Computed values

r²SCAN gives the yttrium nickel fluoride Y2NiF8 (C2/m, #12) (remark: doubtful) a mean electron effective mass of 7.44 m_e.
r2SCAN+D3(BJ) predicts that TeO3 (tellurium trioxide) (C2/m, #12) has a mean electron effective mass of 0.46 m_e.